Q: What does r2SCAN ΔSCF give for an In atom (neighbours O at 2.01, 2.13, 2.14, 2.16 and 2.23 Å; nearest metal In at 3.15 Å) in amorphous oxide of In and Ga in the atomic ratio 1:5 (undefected host, quenched structure no. 5) (remark: not checked against measurements; a learned potential made the glass)?
A: The In 3d core-level binding energy shift relative to the In average in the defect-free film is 0.10 eV.

Task: estimate the r2SCAN+rVV10 result for a surface O atom (bonded to 2 Hf, and to Si of the adsorbate; 0.4 Å below the adsorbate-free surface's top heavy atom) beside reacted SiMe3Cl (split into C3H9Si (on O) and Cl (on Hf)) on clean a-HfO$_{2}$ slab (surface concentration Γ = 0.84 nm⁻²) (remark: one small patch, and a learned potential made the glass; other products may be lower).
Answer: smallest bonded O–Hf distance 2.17 Å, max. O-Hf bond distance 2.24 Å and length of the O-Si bond to the adsorbed species 1.68 Å

Q: What does rev-vdW-DF2 give for the band of the antisymmetric Hf-N stretch of N bonded to two C and Hf (mixed with the rock of CH3 bonded to C; one mode per cell) at the reacting site after the step Si-H* + Hf(NEtMe)4 → Si-Hf(NEtMe)3* + HNEtMe on Si(111), with one H on each top Si atom (1.2 nm² cell) (remark: not checked against measurements; the product may have lower forms)?
A: The out-of-plane IR intensity per cell is 0.0 km/mol.

Task: estimate the DFT (LDA) result for HfO$_{2}$ (polar orthorhombic, No. 29) doped with Si and Ti on 6.25% and 6.25% of the cation sites respectively (zero pressure, single Hf$_{28}$Si$_{2}$Ti$_{2}$O$_{64}$ SQS realization, uniform (no nucleation or domain walls) switching through the tetragonal phase) (remark: not checked against measurements; the polar phase is strongly distorted; the tetragonal structure is distorted).
Answer: switching barrier E$_{b}$ 29.6 meV per formula unit, E$_{reversed}$ − E$_{initial}$ (dopants fixed in place) 9.3 meV per formula unit and ½ΔP on switching, c-axis component 39.7 μC/cm2

Q: What does rev-vdW-DF2 give for atomic S on the Al-terminated γ-TiAl(110) surface (indices of the four-atom cell, 1.5 S atoms/nm², most stable site)?
A: The S local vibrational mode (LVM) frequency, lowest of three, host frozen is 133 cm-1, the middle of the three vibrational frequencies of S (host atoms fixed) is 243 cm-1 and the S vib. freq. (fixed host, max. of 3 modes) is 257 cm-1.

Task: estimate the result of a mean-field microkinetic model on rev-vdW-DF2 (worse than guessing on published processes) for thermal ALD of Cu on Cu(111) from Cu(hfac)(vtms), then O2, then NH3 (doses: 10 Pa for 2 s then 100 Pa for 10 s then 100 Pa for 10 s, with 5 s purges, hfac: hexafluoroacetylacetonate, vtms: vinyltrimethylsilane, SiC5H12) (remark: this model missed its lab check; a ligand's loss in the gas isn't simulated, so a lack of growth or a window may be false; the model has no sink for the precursor's carbon, so any that stays limits growth; saturation is unsure, as dense layers rebuild the surface; the precursor may go on decomposing, so the real window may end far lower; the film may be impure).
Answer: low-temperature edge of the ALD window for temperatures scanned from 50 to 400 °C 350 °C

Task: estimate the r2SCAN ΔSCF result for F on O's site next to Ga on Zr's site in monoclinic ZrO2 in P21/c (charge -2, on the O site with 3 Zr at 2.05 to 2.16 Å, atom: Zr with 6 O at 2.05 to 2.25 Å and 1 F at 2.21 Å, 2.2 Å from the defect) (remark: such values missed their lab check, which had only other elements; less sure, as charge may have moved towards the hole).
Answer: Zr 3d core-electron binding energy shift (ΔCEBE) relative to the pristine lattice -0.71 eV and final-state contribution to the Zr 3d core-level shift relative to the perfect crystal -0.49 eV

Q: What does rev-vdW-DF2 give for an ordered monolayer of the amine C6H7N (R-NH2 → RNH2*, R = phenyl) on pristine (10$\bar{1}$0) face of GaN (remark: not checked against measurements; a small difference, which magnifies errors; at one density or more, protons moved, so the layer isn't quite the equation's product)?
A: The differential reaction energy per molecule from 2.43 to 3.04 molecules/nm² (negative = favorable) is -3.2 eV and the differential reaction energy per molecule from 3.04 to 4.06 molecules/nm² (negative = favorable) is -1.8 eV.

Task: estimate the r2SCAN+rVV10 result for an isolated Al adatom on the bare GaAs(110) surface (remark: this method missed its lab check on barriers).
Answer: lowest hopping diffusion barrier 0.216 eV and E$_{a}$ for hopping along the second-fastest diffusion direction 0.721 eV

Q: What does r2SCAN on r2SCAN+rVV10 geometries give for the reaction La-O + CH3OH → La-OCH3 + H-O of one molecule with one La-O bond in La$_{2}$Si$_{2}$O$_{7}$ glass (one scissile bond of 2.16 Å chosen for a low-energy transition state and product, 6 O around the attacked La, 3 La around the leaving O at 127° and 138° to the scissile bond) (remark: barely checked against measurements; a learned potential made the glass; other bonds change too; probably about 0.2 eV too low, to judge by coupled cluster on molecules; the search is unsure in glasses with a metal; the attacked bond doesn't fully break)?
A: The TS energy (relative to the isolated molecule and bare glass) is 0.17 eV.

Q: What does RPBE ΔSCF on r2SCAN+rVV10 geometries give for a Cl atom (bonded to Mo, and to Rh of the surface; one of 2 alike) of intact adsorbed MoOCl4 on bare Rh(111) surface (surface concentration Γ = 1.01 nm⁻²) (remark: not checked against measurements; at best metastable, as a reacted form is lower)?
A: The Cl 2p3/2 binding energy shift relative to Cl bonded to Mo in gas-phase MoOCl$_{4}$ (work function of the adsorbate-free surface added) is -2.38 eV.

Q: What does RPBE give for a single Au adatom at a close-packed step of Ni(100)?
A: The nearest-neighbour distance to Ni at the foot of the step is 2.62 Å, the Bader charge at the step's foot is -0.35 e and the absolute Hirshfeld spin magnetic moment at the base of the step is 0.02 μ_B.

Q: What does HSE06 on r2SCAN+rVV10 geometries give for ZrO$_{2}$ (polar orthorhombic, No. 29) doped with Ge and Ti on 3.12% and 3.12% of the cation sites respectively (stress-free, one SQS (Zr$_{30}$GeTiO$_{64}$), homogeneous switching, polar layers become spacers and spacers become polar)?
A: The computed band gap E$_{g}$ (at the transition state) is 5.0 eV.

Q: What does rev-vdW-DF2 give for the HCHO* → HCO* + H* step on the (0001) facet of Ru precovered with 0.6 p-cymene per nm² (1.59 nm² cell, cymene: p-cymene)?
A: The r(C···H) of the scissile bond in the transition structure is 1.55 Å, the ν$_{imag}$ of the transition state (magnitude, slab frozen) is 673 cm-1, the q$_{ads}$(TS), net Bader charge is -0.66 e and the ZPE difference between transition state and initial state is -0.15 eV.

Q: What does HSE06-D3(BJ)//r2SCAN+rVV10 give for the reaction OH* + AcOH → OAc* + H2O (surface group's replacement) on hydroxylated bixbyite In$_{2}$O$_{3}$(111) (3.4 bridging OH nm⁻²) (surface supercell of 1.78 nm²) (remark: not checked against measurements)?
A: The best-site reaction energy including product desorption, from separated reactants to separated products (best of the sites found) is -1.01 eV.

Q: What does HSE06 on r2SCAN+rVV10 geometries give for wurtzite AlN with silicon substituted on 6.25% of cation sites and a compensating cation-vacancy concentration of 2.08% of cation sites (Al$_{44}$Si$_{3}$N$_{48}$ SQS (one configuration), (0001) film strained biaxially by +1%, homogeneous +P to -P or reverse switching through the layered hexagonal structure) (remark: not checked against measurements)?
A: The switching barrier E$_{b}$ is 335.1 meV per formula unit.

Task: estimate the DFT-r2SCAN result for an In atom (with a share of the trapped electrons; neighbours O at 2.08, 2.15, 2.37 and 2.37 Å; nearest metal In at 2.86 Å; 4.79 Å from the defect) at interstitial H (charge -1; as a hydroxyl; nearest metals Ga at 2.5 Å, Ga at 2.5 Å, Ga at 2.5 Å, Ga at 2.6 Å and In at 2.8 Å) in amorphous oxide of In and Ga in the atomic ratio 1:2 (remark: such values missed their lab check, which had only other elements; a learned potential made the glass; metals trap two of the electrons, and in HSE06 such forms are almost never as stable as charge +1; includes a lasting rearrangement of the glass).
Answer: quadrupole coupling constant C_Q of ¹¹⁵In -344 MHz and EFG tensor asymmetry 0.40

Q: What does DFT-PBEsol give for the (10$\bar{1}$1) face of Co in P6$_{3}$/mmc (unreconstructed, terrace cut so that the smaller interplanar distance is outermost) (remark: not checked against measurements)?
A: The work function is 5.0 eV.
As measured, Co (hcp, P63/mmc) has a work function of 5 eV.

Q: What does B2GP-PLYP-D3(BJ)//ωB97X-D3(BJ) give for the gas-phase dissociative ionization e⁻ + SiBr(NMe2)3 → SiBr(NMe2)2 + NMe2⁺ (rearranged) + 2 e⁻ (remark: not checked against measurements)?
A: The thermochemical threshold at 0 K is 9.88 eV.

Q: What does optB88-vdW//rev-vdW-DF2 give for (CH3)3CNH2 adsorbed on Mo(110) precovered with 2.9 (CH3)3CN per nm² (1.75 nm² cell) (remark: the same calculation in rev-vdW-DF2 missed its lab check on clean surfaces; the clean surface's cell may differ in width)?
A: The ΔΔE_ads vs. clean surface (positive = weaker binding) is 0.82 eV.

Q: What does r2SCAN ΔSCF on r2SCAN+rVV10 geometries give for a surface O atom (bonded to Ta; accepting an H bond from N; 0.4 Å below the adsorbate-free surface's top heavy atom) beside reacted SiMe3(NMe2) (turned into C5H16NSi (with H from the slab, with no bond to the surface)) on amorphous Ta2O5 with 4.7 OH per nm² (coverage 0.79 per nm²) (remark: its lab check passed, but had no case like this; one small patch, and a learned potential made the glass; the surface is metastable, as it has a lower form; other products may be lower)?
A: The binding energy E$_{b}$ of the oxygen 1s level with respect to the vacuum level of the surface without adsorbates (calibrated to one measured line) is 534.87 eV, the oxygen 1s core-electron binding energy shift (ΔCEBE) from the same level in the substrate is -0.37 eV, the O 1s core-level shift excluding final-state screening, relative to the same line of the substrate is -0.46 eV and the O 1s XPS shift due to final-state effects, measured from the substrate's own peak is 0.09 eV.

Q: What does RPBE give for Ti at the fcc Ir Σ9 (221)[1$\bar{1}$0] symmetric tilt GB (solute coverage of one atom per 0.89 nm²) (remark: only its sign in r2SCAN was checked against measurements)?
A: The solute-induced change in the work of separation per solute atom in the Rice-Wang model, lowest-energy site on either fracture surface (negative = embrittling) is -0.31 eV.

Task: estimate the RPBE-D3//r2SCAN+rVV10 result for SiMe3(NHSiMe3) adsorbed on Si0.5Ge0.5(100), with OH on each dimer's Si and H on its Ge, on alternate sides of the row (not dissociated, surface concentration 0.82E14 cm-2) (remark: not checked against measurements; one random arrangement of the alloy).
Answer: adsorption energy (negative if bound) -0.79 eV

Q: What does RPBE//rev-vdW-DF2 give for the reaction AlH(CH3)Cl* → Al(CH3)Cl* + H* on Al/Ru-terminated RuAl(110) (remark: this method puts whole depositions too far uphill)?
A: The Δ$_{r}$E for separately adsorbed species is 0.03 eV.